Computed values

Formula; Symmetry; Case; Theory; Remark; Result
gas-phase ligand exchange PtH2(MeCp)(CH3) + SiH4 → PtH3(MeCp) + SiH3CH3; -; -; ωB97M-V//ωB97X-D3(BJ); "not checked against measurements; a far lower saddle may exist"; activation enthalpy at 298 K (from separated reactants, singlet path) 196.8 kJ/mol
bare GaN (10-10) substrate; -; C atom (bonded to O, and to N and Ga of the surface) of intact adsorbed CO, coverage 1.01 per nm²; HSE06 ΔSCF on r²SCAN+rVV10 geometries; its lab check passed, but had no case like this; core-level C 1s binding energy (from the vacuum level of the adsorbate-free surface, calibrated to one measured line) 291.57 eV
near-interface O_C in SiO2/4H-SiC (polar faces); -; 3.6 Å into the 4H-SiC from interface 2, the C face, (000-1), of 4H-SiC against SiO2, at a site bonded to 4 Si; r2SCAN; "one site in one model; the same calculation in HSE06 missed its lab check"; transition level above valence band of 4H-SiC (+2/0) 0.97 eV
bare AlN (10-10) substrate; -; "surface N atom (bonded to 3 Al, and to C of the adsorbate; level with the adsorbate-free surface's top heavy atom; one of 2 alike) beside reacted hexafluoroacetylacetone (enol) (split into C5H2F5O2 (on Al and N) and F (on Al)), coverage 1.08 per nm²"; r²SCAN on r²SCAN+rVV10 geometries; other products may be lower; "Bader charge of N (ground state) -1.89 e; Bader charge of N (with the core hole, counting its charge) -1.52 e; range of the initial-state N 1s shifts over the like atoms (highest less lowest) 0.12 eV"
HfC (hafnium carbide); Fm-3m; in tension along [100], other stresses relaxed; RPBE; -; "true tensile stress (at 1% tensile strain) 4.24 GPa; true tensile stress (at 2.5% tensile strain) 9.71 GPa; true tensile stress (at 5% tensile strain) 16.9 GPa; true tensile stress (at 7.5% tensile strain) 22.0 GPa"
reaction Pt(MeCp)(CH3)3* + O* → Pt(cyclo[C(CH2)CHCHCHCH])(CH3)3* + OH* on Pt(111); -; -; harmonic transition-state theory on r²SCAN+rVV10//rev-vdW-DF2; the same calculation in rev-vdW-DF2 missed its lab check on barriers; "log10 of the forward rate constant in s⁻¹ (200 °C, per site at unit coverages) 5.5; log10 of the forward rate constant in s⁻¹ (300 °C, per site at unit coverages) 6.8; log10 of the forward rate constant in s⁻¹ (400 °C, per site at unit coverages) 7.6"
a-Ta2O5; -; reaction Ta-O + HCl → Ta-Cl + H-O of one molecule with one Ta-O bond, at one 1.89 Å bond picked for a low transition state, with the attacked Ta bonded to 5 O, and the leaving O to 2 Ta at an angle of 160° to the bond; r²SCAN on r²SCAN+rVV10 geometries; "the same calculation in r2SCAN+rVV10 missed its lab check on reaction energies; a learned potential made the glass; the search is unsure in glasses with a metal; the attacked bond doesn't fully break"; reaction energy (from the free gas and the empty glass, negative if favourable) 0.39 eV
GaAs (gallium arsenide); -; tin-vacancy pair (Sn_Ga–Vac_As), net spin 1 μB at charge +1 and 0 μB at charge 0, in a metastable form at charge +1; DD-r²SCAN; "one charge is never the lowest (negative U); such values missed their lab check"; "relaxation energy (charge +1, from the geometry of charge 0) 0.44 eV; relaxation energy (charge 0, from the geometry of charge +1) 0.62 eV"
wet-etch step in which aqueous F⁻ breaks the Ga-O bond of the Ga2O3 cluster model GaCl2(H2O)-OGa(OH)2(H2O); -; 3 further explicit waters, etchant at 1 mol/L, a path on which the metal first binds the new group; ωB97M-V/C-PCM//B3LYP-D4; "this method missed its lab check; the change with temperature is unreliable; the metal has fewer neighbors than in many solids, so may react far more easily than its film; the metal may hold too few waters; ωB97M-V's barriers on metals are below measured ones; forms with a further bridge, which can be much lower, were left out"; log10 of the Eyring rate per bond in s⁻¹ (80 °C, 1 mol/L of etchant) 9.3
polar-oriented Al0.25Ga0.75N with SiO2 overlayers; -; "O atom (bonded to 1 Si at 1.60 Å and 1 Ga at 1.81 Å with an angle of 120°; 3.1 Å from the defect's centre; 1.0 Å into the amorphous SiO2 from the interface at the metal face (0001) of Al0.25Ga0.75N) at a Ga dangling bond (backed by three N) (charge -1; 0.2 Å into the Al0.25Ga0.75N from the interface at the metal face (0001) of Al0.25Ga0.75N) in a stack"; r²SCAN ΔSCF on HSE06 geometries; "atoms' shifts narrowly missed their lab check; one small model of the interface"; core-level O 1s binding-energy shift (relative to the same atom without the defect) -0.57 eV
clean monoclinic ZrO2(001) surface; -; etch step PF3(g) → F (on 2 Zr) + PF2 (on 1 O and 1 Zr), with the surface's Zr-O parted (PF3 breaking its P-F bond), 1.07 nm² cell; transition-state theory on rev-vdW-DF2//r²SCAN+rVV10; "not checked against measurements; the surface is metastable, as it has a lower form"; "log10 of the rate of crossing the barrier in s⁻¹ (from the gas at 1 Torr, per free site, 600 °C) 3.8; log10 of the rate constant of crossing the barrier in s⁻¹ (from the adsorbed state, 25 °C) 11.0; log10 of the rate constant of crossing the barrier in s⁻¹ (from the adsorbed state, 250 °C) 11.5; log10 of the rate constant of crossing the barrier in s⁻¹ (from the adsorbed state, 600 °C) 11.8"
Cu substituting for Al at the coincidence interface of RuAl(110) with O-terminated α-quartz SiO2(0001); -; substituting on the most compressed Al site, one solute atom per 1.26 nm², matched at 10:6 surface cells, rotated by 0°, SiO2 strained by 1.1% and -1%; r2SCAN; "not checked against measurements; an idealized interface, with no sites tried inside the SiO2; the partner has distorted; may not be fully relaxed; the host has moments that may be an artifact; the interface was relaxed in a higher electronic state"; segregation energy from a substitutional site in bulk RuAl (negative if bound) 0.14 eV
MgO (magnesium oxide); -; nickel incorporated on the magnesium sublattice (Ni_Mg), charge +2, atom: O with 1 Ni at 1.93 Å and 5 Mg at 2.12 to 2.35 Å, 1.9 Å from the defect; r²SCAN ΔSCF; such values missed their lab check; initial-state part of the O 1s shift (relative to the perfect crystal) 2.04 eV
theta-alumina; -; hafnium-vacancy pair (Hf_Al–Vac_Al), charge 0, spin 1, on the Al site with 4 O at a mean 1.77 Å and the Al site with 4 O at a mean 1.77 Å, about Cs symmetry; DD-PBE0 on HSE06 geometries; the ground state is unsure; "net spin on all the Al atoms -0.03 electrons; net spin on all the Hf atoms 0.00 electrons; net spin on all the O atoms 2.03 electrons"
bare tetragonal SrTiO3(001), SrO-ended; -; ordered monolayer of the phosphonic acid C12H27O3P (R-PO(OH)2 → RPO3H* + H*, R = dodecyl, H* on a surface anion), 3.3 molecules per nm², 1 per cell; BEEF-vdW on rev-vdW-DF2 geometries; "this kind of calculation missed its lab check; such changes were mostly too negative; protons moved, so the layer isn't quite the equation's product; includes a rearrangement of the surface"; change in work function on coating (the step in the vacuum level, with no band bending) 1.69 eV
zinc-blende silicon carbide; -; carbon-carbon pair (C_Si–C_Si), 3C polytype, charge +2, Cs symmetry, local vibrational mode: the 6th highest of 6, mostly of atoms other than the defect's C and C, in a phonon gap; r2SCAN; the structure may be metastable in r2SCAN; "share of the mode's kinetic energy (on a C 1.48 Å from the defect's C) 0.20; share of the mode's kinetic energy (on a nearby C, the higher in share of 2 such) 0.15; share of the mode's kinetic energy (on a nearby C, the lower in share of 2 such) 0.15; share of the mode's kinetic energy (on a C 1.61 Å from the defect's C, the higher in share of 2 such) 0.14; share of the mode's kinetic energy (on a C 1.61 Å from the defect's C, the lower in share of 2 such) 0.14"
GaAl7N8; Cm; interstitial Cr, an ordered alloy; DD-RSH-CAM; "a lower state may be missing; less sure for a partly filled d or f shell; a charge may not be stable; this method missed its lab check"; "transition level above valence band (-1/-2) 5.89 eV; transition level below conduction band (-1/-2) 0.10 eV"
c-indium oxide; -; nitrogen-silicon pair (N_O–Si_In), in its lowest form at each charge; HSE06; not checked against measurements; "slope of the formation energy with tensile biaxial strain in the (001) plane (charge +4, Fermi level at the valence band top, minimum over orientations) -230 meV/%; slope of the formation energy with tensile biaxial strain in the (001) plane (charge +4, Fermi level at the valence band top, maximum over orientations) 25 meV/%; slope of the formation energy with tensile strain under uniaxial stress along [110] (charge +4, Fermi level at the valence band top, minimum over orientations) -96 meV/%; slope of the formation energy with tensile strain under uniaxial stress along [110] (charge +4, Fermi level at the valence band top, maximum over orientations) 11 meV/%"
Si0.5Ge0.5(100), with OH on each dimer's Si and H on its Ge, on alternate sides of the row; -; band of the Ge-H stretch of GeH bonded to Ge and two Si (one mode per cell) at the reacting site after the step O-H* + SiMe3(NMe2) → O-SiMe3* + HNMe2, 1.2 nm² cell; PBEsol; "one random arrangement of the alloy; the product may have lower forms"; mean length of the stretching bonds 1.551 Å
Al3Sc (scandium trialuminide); Pm-3m; L12 structure, in tension along [211], other stresses relaxed; r2SCAN; -; "volume change (at 1% tensile strain) 0.7 %; volume change (at 2.5% tensile strain) 1.8 %; volume change (at 5% tensile strain) 3.5 %; volume change (at 7.5% tensile strain) 5.2 %; volume change (at 10% tensile strain) 6.7 %; volume change (at 12.5% tensile strain) 8.2 %"
clean (0001) surface of ruthenium; -; "band of the in-plane vibration of H bonded to three Ru (the lower in wavenumber of 2 such; one mode per cell) at the reacting site after the step BH3 → BH2* + H*, 1.0 nm² cell"; r²SCAN+rVV10; "not checked against measurements; the product may have lower forms"; infrared intensity (per cell, field normal to the surface) 0.0 km/mol
an O vacancy near the interface of SiO2 on Si(001); -; 0.1 Å into the Si from interface 1, total charge 0, reaction: Si-Si + HF → Si-F + H-Si; r²SCAN+rVV10 + transition-state theory with a kT/h prefactor; "one path at one site in one model; not checked against measurements"; "log10 of the zero-point-corrected forward rate per second (at 125 °C) -2.9; log10 of the zero-point-corrected forward rate per second (at 400 °C) 3.8; log10 of the zero-point-corrected reverse rate per second (at 125 °C) -10.8; log10 of the zero-point-corrected reverse rate per second (at 400 °C) -0.9"
In-Zn-O in the amorphous phase (In:Zn at. ratio 1:1); -; "O atom (neighbours Zn at 1.85 Å (which has 3 O), Zn at 2.01 Å (4 O), Zn at 2.07 Å (4 O), In at 2.09 Å (5 O); 3.67 Å from the defect) at an O vacancy (charge +2; the missing O was bonded to 1 In and 2 Zn; nearest metals Zn at 2.0 Å, In at 2.1 Å, Zn at 2.4 Å, Zn at 3.4 Å and Zn at 3.4 Å)"; r²SCAN ΔSCF; "not checked against measurements; a learned potential made the glass; includes a lasting rearrangement of the glass; without the cell's charged background, about 0.2 eV higher per unit of positive charge"; core-level O 1s binding-energy shift (relative to its element's mean in the defect-free film) 0.66 eV
amorphous HfO2 on amorphous InGaZn4O7; -; "Zn atom (bonded to 3 O at 1.95 to 2.00 Å; 2.2 Å from the defect's centre; 1.5 Å into the amorphous InGaZn4O7 from the interface) at an O vacancy with added 2 H (charge +4; 0.5 Å into the amorphous InGaZn4O7 from the interface) in a stack"; PBEsol ΔSCF on HSE06 geometries; "atoms' shifts narrowly missed their lab check; one small model of the interface; includes a wider rearrangement of the stack; an unsure alignment; atoms move off their sites; the passivant doesn't stay bonded at the defect; the defect has rebonded away from its first site"; "core-level Zn 2p binding-energy shift (relative to the same atom without the defect) 0.69 eV; initial-state part of the Zn 2p shift (relative to the same atom without the defect) 0.70 eV; final-state (screening) part of the Zn 2p shift (relative to the same atom without the defect) -0.01 eV"
amorphous InGaZnO4 quenched at 3 K/ps; -; O atom (neighbours Zn at 2.02 Å (which has 4 O), In at 2.07 Å (6 O), Zn at 2.10 Å (5 O), In at 2.12 Å (5 O)), defect-free, quenched sample 6, 1 eV broadening, energy scale calibrated to ZnO's measured peak; LAK with a full core hole on r²SCAN geometries; "such values missed their lab check; a learned potential made the glass"; "onset of the O K-edge absorption (where the cross-section reaches 0.25 Mb) 531.42 eV; centroid of the O K-edge absorption (over 528 to 548 eV) 538.91 eV; peak energy of the O K-edge absorption (1st of 3 peaks) 532.8 eV; peak energy of the O K-edge absorption (2nd of 3 peaks) 536.2 eV; peak energy of the O K-edge absorption (3rd of 3 peaks) 540.8 eV"
the reaction AlH2(Cp)* → AlH(Cp)* + H* on Al/Ir-terminated IrAl(110); -; -; harmonic transition-state theory on r²SCAN+rVV10//rev-vdW-DF2; "the same calculation in rev-vdW-DF2 missed its lab check on barriers; an adsorbate's ring lies on the surface, and has nearly left its metal; the saddle has no imaginary mode on a rigid slab"; log10 of the backward rate constant in s⁻¹ (300 °C, per site at unit coverages) 10.7
one Ca atom on a free-standing trigonal-prismatic (1H) WSe2 monolayer with two adjacent Se top-bottom pairs missing; -; -; RPBE on r²SCAN+rVV10 geometries; "not checked against measurements; an electronic state is unsure; the highest hop lies on one face, not in the crossing; assumes that the spin changes freely; leaving the opening costs more"; barrier to pass through the sheet from where it lands 2.01 eV
the gas-phase protolysis Ti(N(CH3)2)3Cp + HI → Ti(N(CH3)2)3I + CpH; -; -; ωB97M-V//ωB97X-D3(BJ); this method missed its lab check on transition metals' reaction enthalpies; "reaction enthalpy at 298 K -46.2 kJ/mol; Gibbs energy of reaction at 100 °C and 1 bar -58.8 kJ/mol; Gibbs energy of reaction at 200 °C and 1 bar -61.7 kJ/mol; Gibbs energy of reaction at 300 °C and 1 bar -64.3 kJ/mol; Gibbs energy of reaction at 400 °C and 1 bar -66.8 kJ/mol"
bare TiN(100); -; "surface Ti atom (bonded to 5 N, and to Cl of the adsorbate; level with the adsorbate-free surface's top heavy atom; one of 3 alike) beside intact adsorbed GaCl3, coverage 0.86 per nm²"; PBEsol ΔSCF on r²SCAN+rVV10 geometries; "its lab check passed, but had no case like this; partly dissociated, with a bond stretched by over 18%; at best metastable, as a reacted form is lower"; core-level Ti 2p3/2 binding-energy shift (relative to the substrate's own line) 0.23 eV
F-43m AlP with [Te_P] = 1.5×10²¹ cm⁻³ (6.25% of P sites); -; periodic array of neutral dopants, at the undoped r2SCAN lattice, no spin-orbit coupling; r2SCAN; not checked against measurements; "band velocity relative to the undoped band's (corrected for the array's band folding, at the Fermi surface) 1.04; spectral weight kept by the unfolded band (at the Fermi surface) 89 %; share of the band on Te (at the Fermi surface) 4.6 %; share of the band on the replaced atom before doping (at the Fermi surface) 2.7 %"
near-interfacial V_O in model 2 of an amorphous HfO2/SiO2 bilayer, both layers amorphous; -; 1.2 Å into the amorphous SiO2 from interface 1, total charge 0, reaction: Si-Si + H2 → Si-H + H-Si; r2SCAN; "one path at one site in one model; an end point may not be fully relaxed; may include a change elsewhere in the stack; the products have a lower arrangement; not checked against measurements"; "reverse barrier 1.95 eV; reaction energy (final less initial state) 0.48 eV"
gaseous ZnH(hmds); -; name: (bis(trimethylsilyl)amido)hydridozinc; G0W0@ωB97X-D3(BJ)//ωB97X-D3(BJ); not checked against measurements; "binding energy of occupied level 14 (counted from the highest, with levels of like energy grouped) 15.0 eV; binding energy of occupied level 15 (counted from the highest, with levels of like energy grouped) 16.0 eV; binding energy of occupied level 16 (counted from the highest, with levels of like energy grouped) 17.1 eV; binding energy of occupied level 17 (counted from the highest, with levels of like energy grouped) 17.2 eV; binding energy of occupied level 18 (counted from the highest, with levels of like energy grouped) 17.2 eV; binding energy of occupied level 19 (counted from the highest, with levels of like energy grouped) 21.9 eV"